gaseous Nb(NtBu)H2⁻, triplet, anion of: (tert-butylimido)dihydridoniobium
functional: B2GP-PLYP-D3(BJ)//ωB97X-D3(BJ)
remark: the singlet is spin-contaminated, so the true gap is probably about twice this
Eel(S = 0) − Eel(S = 1): 0.17 eV